Computed values

r²SCAN predicts that RuCu2Al2 in No. 8 has an average nearest-neighbor distance at the 12-coordinate Ru site of 2.668 Å.